First-principles data

| formula | space group | functional | remark | total magnetic moment per atom [μB per atom] |
|---|---|---|---|---|
| KNb2B2O2 | R-3m | r2SCAN meta-GGA | - | 0.00 |
| TlCu3TiSe4 | P-43m | r²SCAN+rVV10 | - | 0.00 |
| Zr3IrTe3 | P6_3/m | r²SCAN+rVV10 | the magnetic order is undecided | 0.00 |
| Li2Ti2CO2 | R-3m | r²SCAN+rVV10 | - | 0.00 |